Calculated properties

In the lab, unstrained BiVO4 (monoclinic scheelite) shows a static permittivity of 68 (ceramic, at microwave frequency). We ran r2SCAN on tetragonal scheelite BiVO4 (I41/a) (+1% biaxial strain in the (001) plane) and found that its static dielectric constant is 93.3.
We ran r2SCAN on barium silver titanium fluoride (BaAg2TiF8) (P2/m) (+0.75% equibiaxial strain in (100)) and found that its static dielectric constant is 10.5.
We ran PBEsol on magnesium silicon arsenide (Pna21) and found that its static dielectric constant is 12.4.
We ran PBEsol on BaGeS2 (Pm) (remark: doubtful) and found that its static dielectric constant is 21.8.
When NaMg2AlS4 (I-42m) (+1.2% biaxial strain in the (100) plane) is calculated with r²SCAN+D3(BJ), the static dielectric constant is 6.3.
We ran PBEsol on sodium silver bismuth bromide (NaAg2BiBr6) (R3) and found that its static dielectric constant is 12.5.
We ran PBEsol on silver indium bismuth iodide (AgIn2BiI6) (R3) and found that its static dielectric constant is 19.2.
We ran PBEsol on Li2CdI4 (P-42m) (+2.4% biaxial strain in the (001) plane, other dimensions held) and found that its static dielectric constant is 5.8.
When NaSr2InI2Br4 (P1) is calculated with r2SCAN, the static dielectric constant is 9.4.
When PbBi2HfO6 (R3) is calculated with PBEsol, the static dielectric constant is 45.0.
When delafossite YCuO2 (R-3m) (+1% biaxial strain in the (11-20) plane) is calculated with r2SCAN, the static dielectric constant is 10.6.
When HgBe3S3Se (R3m) (under uniaxial strain of +2% in the [11-20] direction, other dimensions fixed) is calculated with PBEsol (remark: doubtful), the static dielectric constant is 10.7.
As measured, unstrained B (β-B, R-3m) has a static permittivity of 13 (at 0.5 MHz). We ran r²SCAN+D4 on α-elemental boron (-1.2% equibiaxial strain in (0001)) and found that its static dielectric constant is 9.2.
As measured, unstrained LaGaO3 (orthorhombic, Pnma) has a static permittivity of 25 (at 1 MHz). When orthorhombic lanthanum gallium oxide (+1.5% equibiaxial strain in (001)) is calculated with r2SCAN, the static dielectric constant is 28.2.
In experiments on unstrained KNbO3 (Amm2), the static permittivity is 1000 (component relevant to r42). When rhombohedral KNbO3 (R3m) (+3% shear strain between [11-20] and [1-100]) is calculated with PBEsol (remark: doubtful: two programs disagree under PBEsol), the static dielectric constant is 57.6.
When Ba2GeSe4 (Ama2) (-2.4% biaxial strain in the (001) plane) is calculated with r2SCAN, the static dielectric constant is 10.9.
We ran PBEsol on Rb3TeO3F3 (R3) and found that its static dielectric constant is 7.8.
We ran r2SCAN on In4SnO8 (C2/m) and found that its static dielectric constant is 10.3.
We ran LDA on BaCdOSe (P63mc) and found that its static dielectric constant is 11.4.
When ordered Mg0.5Cd0.5S (P-4m2) is calculated with PBEsol+D4, the static dielectric constant is 7.8.
We ran PBEsol on GaPS2TeSe (P1) and found that its static dielectric constant is 12.0.
When Ba3Zn3AsP2H3 (R3) is calculated with PBEsol, the static dielectric constant is 17.1.
We ran PBEsol on ordered Li3As0.5Sb0.5 (P-6m2) and found that its static dielectric constant is 12.8.
When MgCl2 (I-42d) is calculated with N12 (remark: doubtful: it relaxed to a cell whose proportions differ from the given one's by over 8%), the static dielectric constant is 3.1.